{"compound": "InGaZnO₄", "system": "silver diffusing interstitially, ordered crystalline, charge state +1", "method": "RPA+ on r²SCAN's orbitals", "remark": "this method missed its lab check", "activation energy for migration along [0 1 0] [eV]": 0.34}